Relaxed structures from a DFT study of the reaction O-Zr(C5H5)(NMe2)2* + H2O → O-Zr(C5H5)(NMe2)(OH)* + HNMe2 (co-reactant's ligand exchange; following O-H* + ZrCp(NMe2)3 → O-Zr(C5H5)(NMe2)2* + HNMe2; the grafted Zr is bonded to one O of the surface; one surface proton has also moved) on amorphous Ta2O5 with 4.7 OH per nm²

They can include metastable forms and reference structures, such as a clean host or a free molecule. Learned potentials proposed many of the starting structures, and made any amorphous part.

A slab (C9H30N2O67Ta24Zr), relaxed in r2SCAN+rVV10 with the first 49 atoms held:
133
Lattice="11.1278 0 0 -0.443 11.4116 0 0 0 30" pbc="T T F"
H 3.724 9.519 6
H 2.882 7.387 6.176
O 2.842 9.295 6.318
O 2.924 6.495 6.567
H 0.595 9.244 6.573
H 1.854 0.684 7.546
O 0.745 9.534 7.479
H 6.773 5.905 7.679
O 9.882 7.999 7.74
O 7.698 6.181 7.752
O 4.599 10.291 7.785
O 2.536 0.328 8.125
O 4.84 5.154 8.054
Ta 2.679 9.712 8.248
Ta 3.183 6.081 8.387
O 7.596 0.341 8.471
O 9.711 10.951 8.577
H 5.228 4.593 8.747
O 1.61 5.16 8.701
O 10.525 2.332 8.774
O 10.202 5.142 8.752
Ta 9.133 6.652 8.841
O 3.209 7.957 8.753
Ta 5.841 0.005 9.033
O 1.934 2.64 8.963
Ta 10.502 9.309 9.037
O 4.866 1.625 9.154
Ta 9.224 1.087 9.33
Ta 0.371 3.85 9.551
O 7.918 2.576 9.663
O 1.227 9.525 9.707
Ta 3.028 1.444 9.814
O 8.508 8.423 9.819
O 3.427 10.754 9.916
O -0.254 7.551 10.129
O 3.652 5.793 10.381
O 8.093 5.995 10.474
O 5.946 4.169 10.618
O 5.814 10.594 10.649
Ta 7.89 4.029 10.814
O 9.86 3.814 10.904
O 9.649 0.663 11.041
O 5.704 8.032 10.97
O 10.435 9.963 11.014
O 1.763 1.004 11.234
O 3.557 2.826 11.165
O 1.224 3.877 11.188
Ta 7.494 7.897 11.373
O 2.809 8.551 11.393
Ta 4.332 4.61 11.544
Ta 0.816 8.479 11.523
Ta 4.382 9.513 11.617
Ta 0.225 0.008 12.236
O 1.283 6.76 12.374
O 7.725 9.371 12.484
O 3.853 11.226 12.523
O -0.041 2.032 12.558
O 8.01 3.544 12.597
Ta 1.944 2.706 12.713
O 0.998 9.984 12.721
O 10.283 8.069 12.768
O 2.915 4.63 12.917
O 5.389 5.486 12.889
Ta 10.04 3.593 12.987
O 10.023 5.43 12.994
O 7.708 6.801 13.005
O 4.754 8.901 13.331
O 1.662 0.868 13.735
O 9.738 11.109 13.713
O 3.512 2.376 13.794
O 0.811 3.907 13.853
Ta 1.707 5.869 13.915
Ta 3.551 0.396 14.099
Ta 9.6 7.008 14.098
Ta 8.18 10.207 14.185
O 6.836 11.41 14.176
Ta 6.502 5.892 14.344
O 2.912 7.089 14.556
O 9.425 3.123 14.74
O 2.875 10.072 14.921
O 0.149 6.592 14.974
O 8.641 8.44 14.974
O 8.326 5.629 15.145
O 6.268 4.214 15.24
Ta 4.168 8.593 15.242
H 3.136 3.837 15.26
O 5.539 7.066 15.338
H 1.268 9.457 15.335
O 4.853 0.814 15.432
O 2.743 4.646 15.646
H 0.574 8.064 15.64
Ta 8 3.639 15.861
O 5.504 9.715 15.877
H 3.49 5.177 15.953
O 0.71 8.979 15.994
Ta 6.48 0.185 16.232
O 8.005 10.677 16.231
O 7.434 1.95 16.28
H 0.115 0.34 16.607
H 2.308 1.357 16.61
H 8.166 9.931 16.817
O 3.356 8.294 16.948
H 0.747 6.134 17.502
C 2.512 0.919 17.604
O 8.541 4.213 17.588
C -0.111 11.392 17.623
H 3.587 0.753 17.678
H 10.413 10.496 17.775
N 1.308 11.118 17.8
Zr 1.848 9.127 17.92
O 6.074 0.115 17.953
H 10.013 7.989 17.968
H -0.016 0.745 18.333
H 2.227 1.695 18.332
H 8.521 3.618 18.342
C 0.754 6.835 18.325
H 4.22 10.522 18.528
C -0.232 7.827 18.571
H 4.94 8.309 18.736
N 3.69 9.934 19.198
C 1.74 6.948 19.32
H 2.644 6.36 19.385
C 4.686 8.919 19.6
C 0.148 8.552 19.721
H 5.589 9.41 19.975
H 3.073 0.129 20.056
C 1.382 8.022 20.171
H 10.741 9.38 20.162
C 3.406 10.831 20.333
H 4.272 8.285 20.385
H 4.312 11.374 20.619
H 1.93 8.354 21.039
H 3.061 10.248 21.187

A slab (C9H30N2O67Ta24Zr), relaxed in r2SCAN+rVV10 with the first 49 atoms held:
133
Lattice="11.1278 0 0 -0.443 11.4116 0 0 0 30" pbc="T T F"
H 3.724 9.519 6
H 2.882 7.387 6.176
O 2.842 9.295 6.318
O 2.924 6.495 6.567
H 0.595 9.244 6.573
H 1.854 0.684 7.546
O 0.745 9.534 7.479
H 6.773 5.905 7.679
O 9.882 7.999 7.74
O 7.698 6.181 7.752
O 4.599 10.291 7.785
O 2.536 0.328 8.125
O 4.84 5.154 8.054
Ta 2.679 9.712 8.248
Ta 3.183 6.081 8.387
O 7.596 0.341 8.471
O 9.711 10.951 8.577
H 5.228 4.593 8.747
O 1.61 5.16 8.701
O 10.525 2.332 8.774
O 10.202 5.142 8.752
Ta 9.133 6.652 8.841
O 3.209 7.957 8.753
Ta 5.841 0.005 9.033
O 1.934 2.64 8.963
Ta 10.502 9.309 9.037
O 4.866 1.625 9.154
Ta 9.224 1.087 9.33
Ta 0.371 3.85 9.551
O 7.918 2.576 9.663
O 1.227 9.525 9.707
Ta 3.028 1.444 9.814
O 8.508 8.423 9.819
O 3.427 10.754 9.916
O -0.254 7.551 10.129
O 3.652 5.793 10.381
O 8.093 5.995 10.474
O 5.946 4.169 10.618
O 5.814 10.594 10.649
Ta 7.89 4.029 10.814
O 9.86 3.814 10.904
O 9.649 0.663 11.041
O 5.704 8.032 10.97
O 10.435 9.963 11.014
O 1.763 1.004 11.234
O 3.557 2.826 11.165
O 1.224 3.877 11.188
Ta 7.494 7.897 11.373
O 2.809 8.551 11.393
Ta 4.335 4.615 11.546
Ta 0.819 8.477 11.529
Ta 4.383 9.508 11.632
Ta 0.224 0.02 12.213
O 1.303 6.755 12.388
O -0.062 2.046 12.546
O 7.736 9.394 12.46
O 3.79 11.211 12.539
O 8 3.535 12.598
Ta 1.932 2.716 12.707
O 1.025 10.016 12.684
O 10.318 8.079 12.788
O 2.921 4.608 12.92
O 5.381 5.528 12.877
Ta 10.025 3.597 13.014
O 9.991 5.44 12.972
O 7.733 6.835 13.001
O 4.764 8.931 13.35
O 1.594 0.873 13.741
O 9.735 11.1 13.695
O 3.485 2.329 13.788
O 0.805 3.921 13.846
Ta 1.724 5.869 13.934
Ta 3.437 0.342 14.097
Ta 9.666 6.99 14.115
Ta 8.218 10.165 14.164
O 6.759 11.342 14.159
Ta 6.501 5.96 14.326
O 2.967 7.075 14.553
O 9.419 3.171 14.772
O 0.173 6.536 14.963
O 8.678 8.467 14.959
O 2.831 10.047 14.987
O 8.324 5.657 15.146
H 3.176 3.803 15.209
O 6.208 4.325 15.282
O 5.615 7.183 15.304
Ta 4.073 8.606 15.262
O 4.751 0.799 15.459
O 2.812 4.618 15.612
Ta 7.944 3.697 15.862
H 3.584 5.138 15.872
O 5.422 9.775 15.94
Ta 6.461 0.199 15.989
O 7.278 1.989 16.117
O 8.04 10.758 16.131
H 8.262 10.138 16.833
O 3.561 8.09 17.012
H 6.956 8.214 17.372
O 8.309 4.079 17.643
H 5.396 5.227 17.807
O 6.432 0.108 17.93
H 2.715 5.215 18.111
H 7.936 3.443 18.333
C 7.198 8.469 18.407
H 7.993 9.234 18.403
H 3.417 10.352 18.406
H 5.903 10.624 18.366
C 4.849 5.51 18.698
H 6.924 1.542 18.805
C 3.441 5.503 18.857
H 7.646 7.587 18.888
Zr 4.182 7.937 18.888
N 6.03 8.967 19.119
H 1.812 10.568 19.099
O 7.16 2.382 19.27
C 2.859 10.356 19.353
H 6.319 2.764 19.537
C 5.424 5.975 19.909
H 3.253 11.194 19.944
H 6.48 6.091 20.102
N 2.997 9.09 20.063
C 3.148 5.978 20.153
H 7.149 10.237 20.389
C 6.413 9.422 20.451
H 2.159 6.102 20.567
C 4.373 6.266 20.806
H 6.87 8.617 21.047
H 5.541 9.793 20.992
H 1.173 9.216 21.115
C 2.249 9.076 21.293
H 4.486 6.658 21.806
H 2.388 8.132 21.818
H 2.572 9.887 21.963

A slab (C9H30N2O67Ta24Zr), relaxed in r2SCAN+rVV10 with the first 49 atoms held:
133
Lattice="11.1278 0 0 -0.443 11.4116 0 0 0 30" pbc="T T F"
H 3.724 9.519 6
H 2.882 7.387 6.176
O 2.842 9.295 6.318
O 2.924 6.495 6.567
H 0.595 9.244 6.573
H 1.854 0.684 7.546
O 0.745 9.534 7.479
H 6.773 5.905 7.679
O 9.882 7.999 7.74
O 7.698 6.181 7.752
O 4.599 10.291 7.785
O 2.536 0.328 8.125
O 4.84 5.154 8.054
Ta 2.679 9.712 8.248
Ta 3.183 6.081 8.387
O 7.596 0.341 8.471
O 9.711 10.951 8.577
H 5.228 4.593 8.747
O 1.61 5.16 8.701
O 10.525 2.332 8.774
O 10.202 5.142 8.752
Ta 9.133 6.652 8.841
O 3.209 7.957 8.753
Ta 5.841 0.005 9.033
O 1.934 2.64 8.963
Ta 10.502 9.309 9.037
O 4.866 1.625 9.154
Ta 9.224 1.087 9.33
Ta 0.371 3.85 9.551
O 7.918 2.576 9.663
O 1.227 9.525 9.707
Ta 3.028 1.444 9.814
O 8.508 8.423 9.819
O 3.427 10.754 9.916
O -0.254 7.551 10.129
O 3.652 5.793 10.381
O 8.093 5.995 10.474
O 5.946 4.169 10.618
O 5.814 10.594 10.649
Ta 7.89 4.029 10.814
O 9.86 3.814 10.904
O 9.649 0.663 11.041
O 5.704 8.032 10.97
O 10.435 9.963 11.014
O 1.763 1.004 11.234
O 3.557 2.826 11.165
O 1.224 3.877 11.188
Ta 7.494 7.897 11.373
O 2.809 8.551 11.393
Ta 4.33 4.612 11.546
Ta 0.82 8.472 11.532
Ta 4.384 9.505 11.626
Ta 0.229 0.011 12.222
O 1.303 6.756 12.401
O -0.05 2.036 12.549
O 7.726 9.384 12.479
O 3.819 11.213 12.543
O 8.004 3.544 12.597
Ta 1.94 2.711 12.712
O 1.026 10.009 12.687
O 10.314 8.078 12.788
O 2.929 4.611 12.94
O 5.391 5.52 12.867
Ta 10.041 3.601 12.987
O 9.991 5.44 12.984
O 7.731 6.829 13.005
O 4.769 8.899 13.329
O 1.628 0.876 13.739
O 9.745 11.087 13.704
O 3.51 2.342 13.784
O 0.8 3.917 13.834
Ta 1.731 5.873 13.953
Ta 3.488 0.374 14.101
Ta 9.667 7.002 14.126
O 7.275 0.003 14.196
Ta 8.207 10.179 14.181
Ta 6.52 5.927 14.308
O 2.972 7.085 14.552
O 9.412 3.128 14.743
O 0.175 6.548 14.974
O 8.678 8.456 14.974
O 2.834 10.072 14.982
O 8.33 5.639 15.148
O 6.257 4.248 15.216
Ta 4.061 8.635 15.24
H 3.098 3.839 15.307
O 5.592 7.092 15.342
O 4.802 0.804 15.467
O 2.652 4.62 15.684
Ta 7.974 3.656 15.838
O 5.489 9.742 15.821
Ta 6.481 0.175 16.088
O 8.04 10.709 16.19
O 7.363 1.968 16.251
H 3.303 5.052 16.271
H 5.052 6.236 16.683
H 8.241 10.04 16.851
O 3.566 8.172 16.995
O 4.612 5.784 17.449
O 8.398 4.224 17.606
H 6.283 8.392 17.655
H 5.266 5.17 17.802
H 2.67 10.36 17.879
O 5.824 11.39 17.931
H 7.478 7.142 18.023
H 8.459 3.587 18.324
H 5.249 10.672 18.431
C 6.863 7.937 18.473
H 2.158 5.242 18.693
H 3.741 0.346 18.766
H 7.536 8.724 18.848
H 0.946 7.612 18.936
Zr 4.086 7.766 18.893
C 3.02 10.699 18.856
N 4.167 9.901 19.289
C 2.365 5.98 19.453
N 6 7.435 19.531
C 1.723 7.231 19.583
H 2.182 10.64 19.566
H 7.386 6 20.218
H 5.375 0.009 20.542
C 3.351 5.886 20.464
H 4.02 5.052 20.623
C 6.754 6.82 20.593
C 4.632 10.365 20.591
C 2.308 7.908 20.68
H 5.495 9.779 20.911
H 2.036 8.89 21.036
H 7.43 7.542 21.076
C 3.308 7.075 21.229
H 6.089 6.419 21.357
H 3.854 10.283 21.366
H 3.944 7.32 22.067

A slab (C9H30N2O67Ta24Zr), relaxed in r2SCAN+rVV10 with the first 49 atoms held:
133
Lattice="11.1278 0 0 -0.443 11.4116 0 0 0 30" pbc="T T F"
H 3.724 9.519 6
H 2.882 7.387 6.176
O 2.842 9.295 6.318
O 2.924 6.495 6.567
H 0.595 9.244 6.573
H 1.854 0.684 7.546
O 0.745 9.534 7.479
H 6.773 5.905 7.679
O 9.882 7.999 7.74
O 7.698 6.181 7.752
O 4.599 10.292 7.785
O 2.536 0.328 8.125
O 4.84 5.154 8.054
Ta 2.679 9.712 8.248
Ta 3.183 6.081 8.387
O 7.596 0.341 8.471
O 9.711 10.951 8.577
H 5.228 4.592 8.747
O 1.61 5.16 8.701
O 10.525 2.332 8.774
O 10.202 5.142 8.752
Ta 9.133 6.652 8.841
O 3.209 7.957 8.753
Ta 5.841 0.005 9.033
O 1.934 2.64 8.963
Ta 10.502 9.309 9.037
O 4.866 1.625 9.154
Ta 9.224 1.087 9.33
Ta 0.372 3.85 9.551
O 7.918 2.576 9.663
O 1.227 9.526 9.707
Ta 3.028 1.444 9.814
O 8.508 8.423 9.819
O 3.427 10.754 9.916
O -0.254 7.551 10.128
O 3.652 5.792 10.381
O 8.093 5.994 10.474
O 5.946 4.169 10.618
O 5.814 10.594 10.649
Ta 7.89 4.029 10.814
O 9.86 3.814 10.904
O 9.649 0.663 11.041
O 5.704 8.032 10.97
O 10.435 9.963 11.014
O 1.763 1.004 11.234
O 3.557 2.826 11.165
O 1.224 3.877 11.188
Ta 7.494 7.897 11.373
O 2.809 8.551 11.393
Ta 4.334 4.61 11.545
Ta 0.819 8.476 11.529
Ta 4.358 9.552 11.641
Ta 0.231 0.015 12.215
O 1.298 6.753 12.372
O -0.06 2.04 12.527
O 7.748 9.381 12.485
O 8.01 3.561 12.601
O 3.73 11.161 12.607
Ta 1.94 2.698 12.713
O 1.008 9.995 12.703
O 10.313 8.081 12.792
O 2.927 4.607 12.924
O 5.404 5.465 12.896
Ta 10.052 3.6 12.978
O 10.026 5.443 12.964
O 7.736 6.815 13.008
O 4.821 8.904 13.338
O 1.593 0.864 13.696
O 9.76 11.092 13.719
O 3.47 2.344 13.825
O 0.808 3.911 13.839
Ta 1.742 5.876 13.918
Ta 9.683 6.98 14.119
Ta 3.419 0.369 14.214
Ta 8.251 10.141 14.179
O 6.868 11.366 14.206
Ta 6.556 5.873 14.322
O 3.01 7.066 14.494
O 9.431 3.099 14.728
O 0.199 6.552 14.975
O 8.705 8.432 14.992
O 2.947 9.998 14.969
O 8.38 5.605 15.141
Ta 4.205 8.569 15.204
O 4.985 0.831 15.295
H 3.106 3.829 15.269
O 6.315 4.198 15.258
O 5.656 7.085 15.309
O 2.743 4.651 15.658
Ta 8.039 3.634 15.872
H 3.508 5.172 15.938
H -0.029 10.561 15.917
H 0.854 9.035 15.964
O 5.501 9.731 15.96
Ta 6.546 0.182 16.072
O 8.057 10.647 16.228
O 2.578 0.871 16.286
O 7.48 1.923 16.314
C 0.292 9.744 16.578
H 2.292 0.042 16.823
H 3.357 1.203 16.752
H 8.173 9.889 16.809
O 3.461 8.049 16.923
H 10.517 9.241 16.95
O 8.585 4.206 17.598
H 0.783 6.218 17.693
N 1.114 10.252 17.681
O 6.04 0.188 17.918
H 0.376 0.562 18.02
H 8.609 3.606 18.348
H 4.993 10.951 18.347
Zr 2.489 8.803 18.405
C 1.084 6.694 18.617
C 0.312 11.095 18.558
H 5.495 8.366 18.685
H 3.064 5.766 19.036
H 10.529 8.09 19.022
H 10.569 10.556 18.96
C 2.287 6.458 19.325
C 0.362 7.692 19.311
H 1.35 0.046 19.402
N 4.07 9.722 19.432
C 5.313 8.969 19.577
H 6.168 9.646 19.704
C 1.117 8.077 20.442
C 2.31 7.314 20.452
H 5.286 8.304 20.453
H 2.86 11.064 20.516
C 3.826 10.555 20.595
H 4.594 11.334 20.694
H 3.098 7.376 21.188
H 0.841 8.831 21.166
H 3.823 9.97 21.528

A slab (C9H28N2O66Ta24Zr), relaxed in r2SCAN+rVV10 with the first 49 atoms held:
130
Lattice="11.1278 0 0 -0.443 11.4116 0 0 0 30" pbc="T T F"
H 3.724 9.519 6
H 2.882 7.387 6.176
O 2.842 9.295 6.318
O 2.924 6.495 6.567
H 0.595 9.244 6.573
H 1.854 0.684 7.546
O 0.745 9.534 7.479
H 6.773 5.905 7.679
O 9.882 7.999 7.74
O 7.698 6.181 7.752
O 4.599 10.292 7.785
O 2.536 0.328 8.125
O 4.84 5.154 8.054
Ta 2.679 9.712 8.248
Ta 3.183 6.081 8.387
O 7.596 0.341 8.471
O 9.711 10.951 8.577
H 5.228 4.592 8.747
O 1.61 5.16 8.701
O 10.525 2.332 8.774
O 10.202 5.142 8.752
Ta 9.133 6.652 8.841
O 3.209 7.957 8.753
Ta 5.841 0.005 9.033
O 1.934 2.64 8.963
Ta 10.502 9.309 9.037
O 4.866 1.625 9.154
Ta 9.224 1.087 9.33
Ta 0.372 3.85 9.551
O 7.918 2.576 9.663
O 1.227 9.526 9.707
Ta 3.028 1.444 9.814
O 8.508 8.423 9.819
O 3.427 10.754 9.916
O -0.254 7.551 10.128
O 3.652 5.792 10.381
O 8.093 5.994 10.474
O 5.946 4.169 10.618
O 5.814 10.594 10.649
Ta 7.89 4.029 10.814
O 9.86 3.814 10.904
O 9.649 0.663 11.041
O 5.704 8.032 10.97
O 10.435 9.963 11.014
O 1.763 1.004 11.234
O 3.557 2.826 11.165
O 1.224 3.877 11.188
Ta 7.494 7.897 11.373
O 2.809 8.551 11.393
Ta 4.335 4.613 11.548
Ta 0.818 8.477 11.525
Ta 4.384 9.51 11.62
Ta 0.219 0.014 12.226
O 1.278 6.737 12.341
O -0.051 2.036 12.545
O 7.73 9.384 12.482
O 3.802 11.211 12.517
O 8.006 3.545 12.596
Ta 1.945 2.706 12.712
O 1.016 10.01 12.694
O 10.309 8.079 12.781
O 2.928 4.6 12.938
O 5.394 5.509 12.877
Ta 10.044 3.598 12.987
O 10.013 5.439 12.983
O 7.733 6.825 13.002
O 4.797 8.938 13.335
O 9.718 11.102 13.708
O 1.604 0.866 13.75
O 3.507 2.314 13.76
O 0.806 3.912 13.844
Ta 1.711 5.878 13.9
Ta 3.458 0.334 14.083
Ta 9.667 6.998 14.119
Ta 8.196 10.168 14.187
O 6.763 11.346 14.211
Ta 6.521 5.925 14.325
O 2.986 7.079 14.435
O 9.409 3.12 14.733
O 2.865 10.023 14.923
O 0.187 6.574 14.965
O 8.687 8.46 14.974
O 8.343 5.632 15.139
O 6.258 4.255 15.242
Ta 4.104 8.577 15.222
O 5.616 7.146 15.295
O 4.771 0.791 15.441
H 3.172 3.953 15.358
O 2.696 4.732 15.699
Ta 7.979 3.649 15.844
O 5.391 9.752 15.987
Ta 6.435 0.182 16.083
H 3.37 5.324 16.062
H 0.555 10.912 16.13
O 7.357 1.951 16.213
O 7.985 10.677 16.206
H 0.429 9.283 16.782
H 8.171 9.987 16.849
O 3.391 8.019 16.898
C 0.526 10.337 17.066
H 2.482 1.12 17.212
O 8.5 4.167 17.588
H -0.389 10.632 17.605
H 0.615 6.605 17.938
N 1.717 10.553 17.865
O 6.193 0.161 17.965
C 2.39 0.54 18.144
H 8.465 3.573 18.342
H 5.765 8.23 18.375
H 5.222 10.866 18.428
Zr 2.732 8.909 18.529
H 3.323 0.681 18.697
H 1.568 0.99 18.722
C 1.073 6.994 18.837
H 2.901 5.737 19.035
C 5.721 8.74 19.34
C 2.281 6.534 19.418
H -0.306 8.635 19.441
H 6.622 9.363 19.432
N 4.516 9.558 19.421
C 0.592 8.064 19.625
H 5.757 7.987 20.141
C 2.549 7.321 20.558
C 1.509 8.275 20.683
C 4.439 10.269 20.687
H 3.49 10.809 20.772
H 5.242 11.013 20.772
H 3.403 7.226 21.211
H 1.426 9.03 21.451
H 4.519 9.587 21.547

A slab (C7H23NO67Ta24Zr), relaxed in r2SCAN+rVV10 with the first 49 atoms held:
123
Lattice="11.1278 0 0 -0.443 11.4116 0 0 0 30" pbc="T T F"
H 3.724 9.519 6
H 2.882 7.387 6.176
O 2.842 9.295 6.318
O 2.924 6.495 6.567
H 0.595 9.244 6.573
H 1.854 0.684 7.546
O 0.745 9.534 7.479
H 6.773 5.905 7.679
O 9.882 7.999 7.74
O 7.698 6.181 7.752
O 4.599 10.291 7.785
O 2.536 0.328 8.125
O 4.84 5.154 8.054
Ta 2.679 9.712 8.248
Ta 3.183 6.081 8.387
O 7.596 0.341 8.471
O 9.711 10.951 8.577
H 5.228 4.593 8.747
O 1.61 5.16 8.701
O 10.525 2.332 8.774
O 10.202 5.142 8.752
Ta 9.133 6.652 8.841
O 3.209 7.957 8.753
Ta 5.841 0.005 9.033
O 1.934 2.64 8.963
Ta 10.502 9.309 9.037
O 4.866 1.625 9.154
Ta 9.224 1.087 9.33
Ta 0.371 3.85 9.551
O 7.918 2.576 9.663
O 1.227 9.525 9.707
Ta 3.028 1.444 9.814
O 8.508 8.423 9.819
O 3.427 10.754 9.916
O -0.254 7.551 10.129
O 3.652 5.793 10.381
O 8.093 5.995 10.474
O 5.946 4.169 10.618
O 5.814 10.594 10.649
Ta 7.89 4.029 10.814
O 9.86 3.814 10.904
O 9.649 0.663 11.041
O 5.704 8.032 10.97
O 10.435 9.963 11.014
O 1.763 1.004 11.234
O 3.557 2.826 11.165
O 1.224 3.877 11.188
Ta 7.494 7.897 11.373
O 2.809 8.551 11.393
Ta 0.811 8.487 11.519
Ta 4.344 4.63 11.563
Ta 4.393 9.499 11.617
Ta 0.182 0.012 12.254
O 1.246 6.702 12.271
O -0.035 2.039 12.506
O 7.755 9.361 12.464
O 3.789 11.133 12.545
O 8.015 3.552 12.6
Ta 1.967 2.683 12.693
O 1.007 10.02 12.699
O 10.313 8.082 12.774
O 5.372 5.588 12.874
Ta 10.069 3.594 12.959
O 2.95 4.56 12.98
O 10.048 5.436 12.974
O 7.737 6.796 12.988
O 4.843 8.893 13.358
O 3.565 2.217 13.661
O 9.648 11.14 13.698
O 1.565 0.888 13.778
O 0.821 3.898 13.84
Ta 1.641 5.847 13.84
Ta 3.412 0.316 14.084
Ta 9.651 7.002 14.097
O 6.607 11.153 14.134
O 2.979 7.082 14.233
Ta 8.131 10.162 14.208
Ta 6.524 5.939 14.34
O 9.459 3.049 14.684
O 0.19 6.601 14.934
O 8.625 8.406 14.93
O 2.69 9.951 14.944
O 6.219 4.229 15.129
O 8.331 5.568 15.111
Ta 3.911 8.56 15.078
O 4.632 0.652 15.498
O 5.692 7.112 15.471
Ta 7.937 3.522 15.683
H 3.205 4.496 15.766
O 7.263 1.844 15.892
O 2.49 5.136 15.889
Ta 6.358 0.077 16.163
O 5.219 9.564 16.206
O 7.828 10.552 16.2
H 2.898 5.951 16.271
O 3.525 7.698 16.758
H 7.803 9.777 16.843
H 5.395 4.674 17.272
O 8.415 3.841 17.488
Zr 5.355 7.838 17.682
O 7.268 8.59 17.757
O 6.24 0.292 17.917
C 5.382 5.332 18.129
H 2.794 9.783 18.078
H 8.23 3.167 18.151
H 7.992 8.131 18.187
H 3.209 5.586 18.533
H 7.544 5.697 18.493
H 5.048 10.381 18.507
C 4.233 5.797 18.799
C 6.52 5.876 18.778
N 4.648 9.58 19.053
C 3.191 9.799 19.09
H 2.968 10.766 19.553
H 2.705 9.009 19.665
C 4.651 6.645 19.841
C 6.068 6.686 19.836
H 6.331 9.689 20.299
C 5.249 9.784 20.381
H 3.998 7.154 20.533
H 6.69 7.252 20.512
H 5.018 10.792 20.739
H 4.869 9.058 21.099

A slab (C7H23NO67Ta24Zr), relaxed in r2SCAN+rVV10 with the first 49 atoms held:
123
Lattice="11.1278 0 0 -0.443 11.4116 0 0 0 30" pbc="T T F"
H 3.724 9.519 6
H 2.882 7.387 6.176
O 2.842 9.295 6.318
O 2.924 6.495 6.567
H 0.595 9.244 6.573
H 1.854 0.684 7.546
O 0.745 9.534 7.479
H 6.773 5.905 7.679
O 9.882 7.999 7.74
O 7.698 6.181 7.752
O 4.599 10.291 7.785
O 2.536 0.328 8.125
O 4.84 5.154 8.054
Ta 2.679 9.712 8.248
Ta 3.183 6.081 8.387
O 7.596 0.341 8.471
O 9.711 10.951 8.577
H 5.228 4.593 8.747
O 1.61 5.16 8.701
O 10.525 2.332 8.774
O 10.202 5.142 8.752
Ta 9.133 6.652 8.841
O 3.209 7.957 8.753
Ta 5.841 0.005 9.033
O 1.934 2.64 8.963
Ta 10.502 9.309 9.037
O 4.866 1.625 9.154
Ta 9.224 1.087 9.33
Ta 0.371 3.85 9.551
O 7.918 2.576 9.663
O 1.227 9.525 9.707
Ta 3.028 1.444 9.814
O 8.508 8.423 9.819
O 3.427 10.754 9.916
O -0.254 7.551 10.129
O 3.652 5.793 10.381
O 8.093 5.995 10.474
O 5.946 4.169 10.618
O 5.814 10.594 10.649
Ta 7.89 4.029 10.814
O 9.86 3.814 10.904
O 9.649 0.663 11.041
O 5.704 8.032 10.97
O 10.435 9.963 11.014
O 1.763 1.004 11.234
O 3.557 2.826 11.165
O 1.224 3.877 11.188
Ta 7.494 7.897 11.373
O 2.809 8.551 11.393
Ta 0.812 8.487 11.519
Ta 4.344 4.63 11.563
Ta 4.393 9.499 11.617
Ta 0.182 0.012 12.254
O 1.246 6.702 12.271
O -0.035 2.039 12.505
O 7.756 9.361 12.464
O 3.788 11.132 12.545
O 8.015 3.552 12.6
Ta 1.967 2.683 12.693
O 1.008 10.02 12.699
O 10.313 8.083 12.774
O 5.371 5.589 12.873
Ta 10.069 3.594 12.959
O 2.95 4.56 12.98
O 10.047 5.436 12.974
O 7.737 6.796 12.988
O 4.843 8.893 13.358
O 3.565 2.216 13.661
O 9.648 11.139 13.698
O 1.564 0.888 13.778
O 0.821 3.898 13.84
Ta 1.642 5.848 13.839
Ta 3.411 0.315 14.084
Ta 9.652 7.002 14.096
O 6.607 11.152 14.134
O 2.98 7.083 14.232
Ta 8.131 10.161 14.209
Ta 6.524 5.939 14.34
O 9.46 3.049 14.684
O 0.19 6.601 14.934
O 8.625 8.406 14.93
O 2.69 9.95 14.945
O 6.218 4.228 15.127
O 8.33 5.566 15.111
Ta 3.912 8.56 15.078
O 4.632 0.651 15.498
O 5.693 7.112 15.472
Ta 7.937 3.522 15.682
H 3.207 4.497 15.765
O 7.263 1.844 15.89
O 2.491 5.136 15.889
Ta 6.358 0.077 16.162
O 5.219 9.564 16.206
O 7.828 10.552 16.2
H 2.9 5.952 16.27
O 3.526 7.696 16.757
H 7.803 9.778 16.844
H 5.409 4.669 17.277
O 8.41 3.841 17.487
Zr 5.355 7.836 17.682
O 7.267 8.592 17.76
O 6.24 0.293 17.917
H 8.224 3.166 18.148
C 5.389 5.329 18.132
H 2.794 9.781 18.07
H 7.991 8.135 18.191
H 3.213 5.577 18.524
H 7.548 5.701 18.506
H 5.048 10.381 18.505
C 4.235 5.792 18.795
C 6.522 5.878 18.786
N 4.646 9.58 19.05
C 3.189 9.801 19.083
H 2.965 10.769 19.541
H 2.701 9.013 19.66
C 4.644 6.645 19.837
C 6.061 6.69 19.839
H 6.324 9.691 20.302
C 5.242 9.785 20.38
H 3.987 7.154 20.524
H 6.678 7.259 20.517
H 5.008 10.792 20.737
H 4.861 9.058 21.097
